DFT results

Y3LuZn2In2 (I4mm) / rVV10 (remark: doubtful: it includes the strain energy of another functional's geometry) / ΔE_mix vs. P4/mmm Y2ZnIn and P4/mmm Lu2ZnIn 0.499 meV atom⁻¹